Simulation summary

Crystal, Symmetry, System, Theory, Calculated largest Eg near the Fermi energy [eV], Calculated HOMO-LUMO energy gap ΔEHL [eV]
BaAl4SeS6, Pm, close pair, DD-RSH-CAM, 4.628, 4.628